First-principles data

compound & symmetry & case & functional & quadrupole coupling eQVzz/h of ²⁷Al [MHz] & net spin on the atom (in its Voronoi cell) [electrons] \\
\hline
theta-alumina & - & N$_{O}$–F$_{O}$ pair, charge +1, spin 1/2, on the O site with 3 Al at a mean 1.83 Å and the O site with 3 Al at a mean 1.79 Å, about C1 symmetry, nucleus: Al with 3 O at 1.75 to 1.79 Å and 1 N at 1.84 Å, 1.84 Å from the atom with the most spin & r²SCAN on HSE06 geometries & 5.05 & 0.001 \\
wurtzite aluminum nitride & P6$_{3}$mc, No. 186 & Mg$_{Al}$–C$_{N}$ pair, charge -1, spin 1/2, about C3v symmetry, nucleus: Al with 4 N at 1.90 to 1.93 Å, 2.82 Å from the atom with the most spin & r²SCAN on HSE06 geometries & 3.95 & 0.004 \\